We ran DFT (PBEsol) on tetragonal La2Hf2O5Se2 (No. 139) (under biaxial strain of -1.5% in the (001) plane) and found that its me* is 0.53 mₑ.
We ran DFT (r2SCAN) on orthorhombic K2CdGe (No. 63) (remark: doubtful: the gap is so narrow that the bands may be inverted) and found that its me* is 0.57 mₑ.
When orthorhombic CBr2S4 (No. 33) is calculated with hybrid DFT (HSE06), the me* is 0.54 mₑ.
We ran LAK on trigonal Li2AgF3 (No. 164) (at 4.5 gigapascals) and found that its me* is 1.18 mₑ.